First-principles data

Compound, Space group, System, Theory, Remark, Result
VIr₃, Pm-3m, "Zr incorporated on the vanadium sublattice, 12.5% Zr", r2SCAN, -, average DOS within approximately ±0.4 eV of the Fermi level 0.547 states/eV per atom
NbMo3Se8, P-6m2, "neutral Mo vacancy (site 1 of 2), 36-atom cell", GFN1-xTB (tight binding), doubtful: it relaxed to a cell whose proportions differ from the given one's by over 8%, average DOS within approximately ±0.4 eV of the Fermi level 0.587 states/eV per atom
Fe₂Ir₄GaAl, P4/mmm, -, r2SCAN, -, average DOS within approximately ±0.4 eV of the Fermi level 0.605 states/eV per atom; spin polarization near the Fermi level -57.78 %; maximum atom-resolved spin moment 3.432 Bohr magnetons
Ru₁₁Rh₃, P3m1, "Au incorporated on the Ru sublattice (site 5 of 11), 3.03% Au", r2SCAN-L, -, average DOS within approximately ±0.4 eV of the Fermi level 0.989 states/eV per atom
IrRh8, I4/mmm, -, PBEsol, -, average DOS within approximately ±0.4 eV of the Fermi level 1.278 states/eV per atom
TaNb₇AsP₇, P2, "neutral Nb vacancy (site 5 of 5), 32-atom cell", r2SCAN, -, average DOS within approximately ±0.4 eV of the Fermi level 0.387 states/eV per atom
Mg12PtIn3, P4/mmm, "neutral In interstitial, 32-atom cell", r2SCAN+D3(BJ)+SOC, -, average DOS within approximately ±0.4 eV of the Fermi level 0.370 states/eV per atom
Ti₁₀Al₃Sb₃, P-62m, "neutral Sb on the Al site, 32-atom cell", r2SCAN+SOC, -, average DOS within approximately ±0.4 eV of the Fermi level 0.792 states/eV per atom
Ca₂La₂Ru, P2/m, -, r2SCAN, -, average DOS within approximately ±0.4 eV of the Fermi level 0.906 states/eV per atom
Mo5B3, Fmmm, "Ga substituting for B (10-fold site), 1 in 12", r2SCAN, -, average DOS within approximately ±0.4 eV of the Fermi level 0.504 states/eV per atom
Zr₆Bi₂As, P31m, "P incorporated on the Bi sublattice, 1 in 6", PBEsol, -, average DOS within approximately ±0.4 eV of the Fermi level 0.780 states/eV per atom
Sc2Rh5B2Si, P4/mbm, "N substituting for B, 1 in 8", LDA, -, average DOS within approximately ±0.4 eV of the Fermi level 0.333 states/eV per atom
Y₈GaGe₃Te₄, R-3m, "neutral Te on the Y site (next to 3 Ge and 3 Te), 32-atom cell", r2SCAN, -, average DOS within approximately ±0.4 eV of the Fermi level 0.366 states/eV per atom
Y2PdAu3Ga4, C222, "Li substituting for Ga (site 2 of 3), 1 in 12", r2SCAN, -, average DOS within approximately ±0.4 eV of the Fermi level 0.474 states/eV per atom
ZrCoCu₄, F-43m, -, mTASK, -, average DOS within approximately ±0.4 eV of the Fermi level 0.488 states/eV per atom; spin polarization near the Fermi level -13.54 %; maximum atom-resolved spin moment 2.013 Bohr magnetons
Mg4YCu2, R-3m, "neutral Y vacancy, 28-atom cell", PBEsol, -, average DOS within approximately ±0.4 eV of the Fermi level 0.464 states/eV per atom